Calculated properties

hydroxylated monoclinic HfO2(-111), with 2.3 terminal OH and 2.3 bridging OH per nm², Si atom (bonded to H and 3 C) of intact adsorbed SiHMe3, coverage 0.76 per nm² | r2SCAN+rVV10 | bond length Si-H 1.52 Å | shortest bond length Si-C 1.86 Å | longest bond length Si-C 1.87 Å | height above the adsorbate-free surface's top heavy atom 1.7 Å